DFT results

We ran PBE+D3 on AlCl3 (#12) ((001)-plane biaxial strain: +2.4%) and found that its m$_e$* is 0.57 m_0. When a sheet of InS (indium monosulfide) is calculated with AM05, the m$_e$* is 0.24 m_0. We ran SCAN on Pb2ZrTiO6 (Pmm2) (-1.5% biaxial strain in the (001) plane) (remark: doubtful) and found that its m$_e$* is 1.16 m_0. We ran DFT (LDA) on orthorhombic Zr$_3$SiO$_8$ (Amm2, No. 38) (on the lattice of Zr3TiO8) (remark: doubtful) and found that its m$_e$* is 1.08 m_0. We ran DFT-PBEsol on Tl3B2Ta2NbO12 (Amm2) and found that its m$_e$* is 0.67 m_0. We ran DFT-PBEsol on orthorhombic SnGeSi$_2$O$_8$ (Cmm2, No. 35) and found that its m$_e$* is 0.31 m_0. We ran DFT-PBE on Hf3Si3N8 (P-6) and found that its m$_e$* is 0.44 m_0. In experiments on unstrained SnO2 (P42/mnm), the electron mass is 0.3 m_e (density-of-states). When anatase-type SnO2 (I41/amd) (-1.2% biaxial strain in the (001) plane) is calculated with revPBE+D3(BJ), the m$_e$* is 0.22 m_0.